When the gas-phase dissociative ionization e⁻ + HfCl3(StBu) → HfCl2(StBu) + Cl⁺ + 2 e⁻ is calculated with PBE0-D3(BJ)//ωB97X-D3(BJ) (remark: not checked against measurements), the thermodynamic energy threshold E_thr at 0 K is 18.23 eV.

We ran r2SCAN-D4//ωB97X-D3(BJ) on the gas-phase dissociative electron attachment e⁻ + InH(NEt2) → InH⁻ + NEt2 (remark: not checked against measurements) and found that its thermodynamic energy threshold E_thr at 0 K is 0.63 eV.